Formula, Space group, Theory, Result
CrCuTe4, "P2/m, no. 10", r2SCAN+rVV10, 46 component of the elastic stiffness tensor in Voigt notation -3.6 GPa
Bi4Mg2ThBa2, "C2/m, no. 12", r2SCAN+rVV10, CBM effective mass 0.28 m_e
PuAl3, Pm-3m, r2SCAN, unscreened Drude plasma energy 2.06 eV; lowest plasmon energy 15.53 eV; percentage of solar radiation absorbed by an opaque slab 43 %; daylight transmittance of a 10 nm film 19 %; average interband dielectric loss factor ε″ over the 800–2500 nm band 39
Sn6Ca10F, "I-42m, no. 121", r2SCAN, Ca 3d partial density of states at the Fermi level per eV per Ca atom 0.46; Sn 5s partial density of states at the Fermi level per eV per Sn atom 0.004; Sn 5p partial density of states at the Fermi level per eV per Sn atom 1.08; F 2p partial density of states at the Fermi level per eV per F atom 0.011
In4ZnIr2, "R-3m, no. 166", r2SCAN, CIE L* 78; colour parameter a* 3; b* 2; C*ab 4
LaCu3Zn, I4mm, r2SCAN, electric field gradient Vzz at La -2.06 ×10²¹ V/m²; η of the EFG at La 0.00; unsigned quadrupole coupling constant (QCC) of La 10.2 MHz; highest-frequency La NQR line 2.20 MHz; electric field gradient Vzz at Zn -0.01 ×10²¹ V/m²
Pb2U3Se8, C2/m, r2SCAN+rVV10, dNN(U–Se) 2.76 Å; dNN(Pb–Se) 3.03 Å
ZnNi2Ca8, "Cm, no. 8", r2SCAN, number of electrons in occupied 3d states per Ni atom 9.2; band center ε_3d − EF of occupied Ni states -1.40 eV; number of electrons in occupied 3d states per Zn atom 10; band center ε_3d − EF of occupied Zn states -7.15 eV
La2Ir4ZnGa3, P-4m2, r2SCAN, ⟨V_Bader⟩(La) 20.5 Å3; ⟨V_Bader⟩(Ir) 23.5 Å3; ⟨V_Bader⟩(Zn) 13.4 Å3; ⟨V_Bader⟩(Ga) 13.3 Å3
ZnMnAs2O7, P21/c, r2SCAN+U, magnetic moment per atom 0.0 μ_B/atom
Sc4BiN2S, "P-6m2, no. 187", r2SCAN, reflectance at 450 nm 33 %; reflectance at 550 nm 49 %; reflectance at 633 nm 57 %; reflectance at 650 nm 58 %
Fe3Fr2F8, "C2/m, no. 12", r2SCAN+U shifted to the HSE06 gap, long-wavelength refractive index 1.53; high-frequency relative permittivity 2.35; refractive index at 589 nm 1.55; optical anisotropy Δn in the long-wavelength limit 0.014; Δn at 589 nm 0.015; Abbe number 58
Ni4Ta3Si4, "Immm, no. 71", r2SCAN, average interband dielectric loss factor ε″ over the 800–2500 nm band 25
Nb3Ta2Ti, "C2/m, no. 12", r2SCAN, interband part of Im ε(ω) at a photon energy of 0.5 eV 175; interband part of Im ε(ω) at a photon energy of 0.75 eV 54; interband part of Im ε(ω) at a photon energy of 1 eV 28; interband part of Im ε(ω) at a photon energy of 1.25 eV 18; interband part of Im ε(ω) at a photon energy of 1.5 eV 14; interband part of Im ε(ω) at a photon energy of 2 eV 11
Pt2LaGeSb, "P21/m, no. 11", r2SCAN, CIE L* 72; colour parameter a* 2; b* -1; C*ab 2
CrCuKSe3, "P21/m, no. 11", r2SCAN, saturation magnetic polarisation Js 0.21 T; spin polarization ratio at the Fermi level 23 %
CrW4V4, "I4/mmm, no. 139", r2SCAN, electric field gradient Vzz at V -0.32 ×10²¹ V/m²; η of the EFG at V 0.17; unsigned quadrupole coupling constant (QCC) of V 0.398 MHz; highest-frequency V NQR line 0.085 MHz; electric field gradient Vzz at W -5.15 ×10²¹ V/m²; η of the EFG at W 0.92
SrCr2PaO8, I-4m2, r2SCAN+U, ΘCW -12 K
ScSe2Br2, "P-1, no. 2", r2SCAN+rVV10 shifted to the HSE06 gap, refractive index at 589 nm for light polarized at 10° to a 2.75; refractive index n at 24° from [010] (λ = 589 nm) 3.02; refractive index at 589 nm at 18° to the c axis 3.58
LaIrSbO, P4/nmm, r2SCAN, electric field gradient Vzz at La 8.03 ×10²¹ V/m²; η of the EFG at La 0.00; unsigned quadrupole coupling constant (QCC) of La 40.0 MHz; highest-frequency La NQR line 8.57 MHz; electric field gradient Vzz at Sb -10.4 ×10²¹ V/m²; η of the EFG at Sb 0.00
Zn(IO3)2·2H2O, "P-1, no. 2", r2SCAN+rVV10, 45 component of the elastic stiffness tensor in Voigt notation -2.6 GPa; 46 component of the elastic stiffness tensor in Voigt notation -3.8 GPa; 56 component of the elastic stiffness tensor in Voigt notation -4.7 GPa
PtNi2Se4, "P-1, no. 2", r2SCAN, free-carrier plasma frequency 3.25 eV; r.m.s. Fermi speed 3.73 ×10⁵ m/s; product of resistivity and mean free path 18.3 ×10⁻¹⁶ Ω m²; plasma frequency along the direction where it is lowest 2.75 eV; largest principal plasma frequency 3.80 eV; ρλ product along the best axis 14.1 ×10⁻¹⁶ Ω m²
RhAu2Bi4, C2/m, r2SCAN+rVV10, Rh 4d partial density of states at the Fermi level per eV per Rh atom 0.55; Au 5d partial density of states at the Fermi level per eV per Au atom 0.098; Bi 6s partial density of states at the Fermi level per eV per Bi atom 0.040; Bi 6p partial density of states at the Fermi level per eV per Bi atom 0.53
NO2PF6, "Cmmm, no. 65", r2SCAN+rVV10, mean atomic volume 11 Å³ per atom
Hf3NiIr2Ga2Al, Amm2, r2SCAN, mean Bader effective charge QB of Hf 1.70 e; mean Bader effective charge QB of Ni -1.59 e; mean Bader effective charge QB of Ir -2.35 e; mean Bader effective charge QB of Ga -0.15 e; mean Bader effective charge QB of Al 1.50 e
EuLiAs, "Pnma, no. 62", r2SCAN, band center ε_4p − EF of occupied As states -2.70 eV
Zr5CN4, "I4/m, no. 87", HSE06, calculated E_gap 0.0 eV
Ga5Cu6Sc3, "Immm, no. 71", r2SCAN, dNN(Cu–Ga) 2.40 Å; dNN(Sc–Cu) 2.84 Å
C8H7KO2Se, "P21/c, no. 14", r2SCAN+rVV10, dNN(H–C) 1.08 Å; dNN(C–O) 1.24 Å; nearest-neighbour spacing d(C–C) 1.39 Å; dNN(C–Se) 1.88 Å; dNN(K–O) 2.71 Å
Ba(XeF2)5(AsF6)2, Fmmm, r2SCAN+SOC, energy separation of the spin-split valence bands 0.00 meV; VB spin-splitting coefficient α 0.00 eV Å; CB spin splitting 0.00 meV; SOC-induced spin-splitting parameter α (conduction band) 0.00 eV Å
Sc2HfRh5Si2, P4/mbm, r2SCAN, interband part of Im ε(ω) at a photon energy of 0.5 eV 41; interband part of Im ε(ω) at a photon energy of 0.75 eV 38; interband part of Im ε(ω) at a photon energy of 1 eV 25; interband part of Im ε(ω) at a photon energy of 1.25 eV 20; interband part of Im ε(ω) at a photon energy of 1.5 eV 15; interband part of Im ε(ω) at a photon energy of 2 eV 13
Sn2MoNb4Si, "I4/mcm, no. 140", r2SCAN, ΔEf -0.3 eV/atom